First-principles data

| compound | symmetry | case | functional | remark | result |
|---|---|---|---|---|---|
| rutile SnO₂ | P4₂/mnm, tetragonal | cobalt replacing tin, defect conc. 1E20/cm³, zero charge, 1 unpaired e⁻, directional avg. | PBEsol (partly with r2SCAN force constants) + T-matrix and Boltzmann transport | the same calculation in r2SCAN missed its lab check; leaves out scattering by the defect's spin or reorientation; sensitive to a small gap between the defect's levels | κ_lat at 300 K with boundary scattering (L = 20 nm) 9.44 W/m·K; κ_lat at 300 K with boundary scattering (L = 100 nm) 16.8 W/m·K; κ_lat at 300 K with boundary scattering (L = 1000 nm) 25.6 W/m·K |
| aqueous oxidation of the Si-Si bond of SiF3-SiF3 (a cluster model of silicon) by peracetic acid | - | 3 additional explicit water molecules, 1 M etchant, stepwise oxidation | ωB97M-V/C-PCM//B3LYP-D4 | this method missed its lab check; in ωB97M-V/SMD it lies below a neighboring minimum, so is no barrier from that side | G_rel of the 3rd TS (H transfer, T = 25 °C, zero at separated reactants) 4.9 kJ/mol |
| HfC | Fm3̄m, cubic | interstitial antimony atom | RPBE on r2SCAN geometries | not checked against measurements; it pushes an atom of C off its site | dissolution energy of Sb, referenced to bulk Sb 9.36 eV |
| adsorbate-free W(110) | - | band of the symmetric W-F stretch of F bonded to two W (mixed with the W-F stretch of F bonded to Mo and W; one mode per cell) at the reacting site after the step MoF6 → MoF5* + F*, 1.1 nm² per periodic cell | PBEsol | the product may have lower forms | mean length of the bonds involved in the stretch 2.110 Å |
| silicon dangling-bond site (two N and one O back-bonds) occupied by As, near the interface of a Si₂N₂O layer on Si(001) | - | 3.4 Å deep in a-Si₂N₂O, measured from interface 2 | r²SCAN | one site in one model; one charge is only metastable; the same calculation in HSE06 missed its lab check | thermodynamic charge-state transition energy (0/-1) from the top of the silicon valence band 1.76 eV |
| amorphous In-Ga-Zn oxide (In:Ga:Zn = 2:1:3) | - | In atom (bonded to 6 O at 2.14 to 2.26 Å), defect-free, quenched sample 3 | HSE06 on r2SCAN geometries | such values missed their lab check, which had only other elements; a learned potential made the glass | ¹¹⁵In nuclear quadrupole coupling constant (C_Q) 161 MHz |
| gaseous Zr(OMe)4(NHMe2) | - | name: (dimethylamine)tetramethoxozirconium | ωB97M-V//ωB97X-D3(BJ) | not checked against measurements | vertical ionization potential 9.25 eV |
| the reaction Al(CH3)(Cp)* → Al(Cp)* + CH3* on Al/Cu-terminated θ-CuAl2(101) | - | - | rev-vdW-DF2 | this method puts whole depositions too far uphill | ΔEr (each adsorbed species calculated separately) -0.11 eV |
| Al,Mo-codoped polar orthorhombic HfO₂ (Pca2₁) with 6.25% Al and 3.12% Mo on the cation sites | - | zero pressure, single Hf₂₉Al₂MoO₆₄ SQS realization, uniform (no nucleation or domain walls) switching through the tetragonal phase | r2SCAN+rVV10 | not checked against measurements; the tetragonal structure is distorted | energy barrier to polarisation reversal, ΔEb 45.8 meV per formula unit; energy of the switched state relative to the initial state, with the dopant sites unchanged 10.3 meV per formula unit; half the switched polarization along c 48.4 μC/cm² |
| bixbyite Y₂O₃ | - | defect pair of fluorine replacing oxygen and silicon replacing yttrium, charge -2, C1 symmetry, atom: the defect's Si, with 2 O as neighbours | r²SCAN | the structure may be metastable in r2SCAN | O-Si-O angle 105 deg |
| aqueous cleavage of the Hf-O bond of Hf(OH)3-OAl(OH)2(H2O) (a cluster model of doped or mixed HfO2) by water | - | +3 explicit H2O, pure H2O, hydrolysis | ωB97M-V/SMD//B3LYP-D4 | this method missed its lab check; the change with temperature is unreliable; the metal has fewer neighbors than in many solids, so may react far more easily than its film; the metal may hold too few waters; ωB97M-V's barriers on metals are below measured ones; forms with a further bridge, which can be much lower, were left out | Gibbs free energy of activation ΔG‡ at 80 °C for the greatest climb from the reactants or any previously reached minimum 57.3 kJ/mol; decadic logarithm of the Eyring–Polanyi rate per bond in s⁻¹ at 80 °C in neat water 4.4; Gibbs free energy of activation ΔG‡ at 160 °C for the greatest climb from the reactants or any previously reached minimum 60.7 kJ/mol; decadic logarithm of the Eyring–Polanyi rate per bond in s⁻¹ at 160 °C in neat water 5.6 |
| surface-hydroxylated α-Al₂O₃(0001) with both non-bridging (5.1 nm⁻²) and bridging (5.1 nm⁻²) OH | - | band of the bend of OH bonded to three Al (mixed with the antisymmetric Al-O stretch of OH bonded to three Al; the lower in wavenumber of 2 such; 7 modes per cell), 1.4 nm² per periodic cell | PBEsol | not checked against measurements; rough, from few k-points | IR intensity per cell summed over both in-plane directions 2400 km/mol |
| rutile GeO₂ | P4₂/mnm, tetragonal | vanadium replacing germanium, charge 0, spin 1/2, about D2h symmetry, nucleus: Ge with 6 O at 1.87 to 1.91 Å, 3.44 Å from the atom with the most spin, mean of 4 alike | PBEsol on HSE06 geometries | the isotropic part lacks core polarization | isotropic ⁷³Ge hyperfine constant -0.64 MHz; ⁷³Ge anisotropic hf coupling A_aniso (A∥ = A_iso + 2A_aniso) -0.06 MHz |
| O interstitial near the interface of SiO₂ and Si₀.₇₅Ge₀.₂₅(001) strained to Si | - | host a-SiO₂, depth from interface 1: 2.4 Å, bonded neighbors: 2 Si at q = 0, 2 Si at q = -2 | HSE06 | one site in one model; shallow levels aren't counted; the defect moves or rebonds away from this site; its depth differs with its charge | stable charge state q at EF = EV (Si₀.₇₅Ge₀.₂₅) 0.00 e; lowest-energy charge state with the Fermi level at the Si₀.₇₅Ge₀.₂₅ CBM -2 e |
| hydroxylated α-cristobalite SiO₂(101) (4.9 OH/nm², single silanols) | - | etch step (*O)2SiF2 + HCl(g) + NH3(g) → (*O)SiClF2 + *OH + NH3(g) (HCl breaking the Si-O back bond, with NH3 as the proton's relay; once the site has reacted with 1 HF), A_cell = 1.63 nm² | r2SCAN+rVV10 | not checked against measurements; a better way to the gas may need less | desorption energy E_des of the volatile product 0.76 eV |
| interstitial Au in amorphous La₂O₃ | - | in charge state +3, EF = (E_VBM + E_CBM)/2, averaged over the most favourable site per cell | HSE06 on r2SCAN geometries | not checked against measurements; a learned potential made the glass; the glass settled further in some cells | solution energy relative to a free Au atom 0.31 eV |